compound & symmetry & case & functional & remark & total energy with respect to the P63/mmc structure [meV per atom] \\
\hline
NiAs & Fm$\bar{3}$m & - & DFT-PBEsol & doubtful: it includes the strain energy of another functional's geometry & 275.7 \\
wurtzite BN & - & - & DFT (LDA) & doubtful: it includes the strain energy of another functional's geometry & -48.00 \\
antifluorite Na$_2$Te & - & - & DFT-PBE & - & -72.29 \\
C & R$\bar{3}$m & R$\bar{3}$m configuration 1 prior to optimization & DFT (LDA) & - & 5.44 \\
A15 Cr$_3$Pt & - & initially P42/mmc & SevenNet-l3i5 (machine-learned potential) & - & -24.28 \\
ZrN & P$\bar{6}$m2 & - & r²SCAN+rVV10 & doubtful: it includes the strain energy of another functional's geometry & 361.2 \\
δ1-MoN & - & - & PET-OMAD-S (machine-learned potential) & doubtful: it includes the strain energy of another functional's geometry & 80.07 \\
BaH$_2$ & Pnma & - & PBE+D3(BJ) & doubtful: it includes the strain energy of another functional's geometry & -13.67 \\
NbN & Fm-3m & - & DFT (LDA) & doubtful: it includes the strain energy of another functional's geometry & 152.1 \\
CuSe & Fm$\bar{3}$m & - & PET-OMat-S (machine-learned potential) & doubtful: it includes the strain energy of another functional's geometry & 59.66 \\
InS & C2/m & - & PET-OMat-S (machine-learned potential) & doubtful: it includes the strain energy of another functional's geometry & 39.08 \\
FeAs & P6$_3$/mmc & wurtzite starting geometry & PET-OMat-S (machine-learned potential) & not the ground state & 333.6 \\
B1 AlN & - & - & DFT (r2SCAN) & doubtful: it includes the strain energy of another functional's geometry & 46.61 \\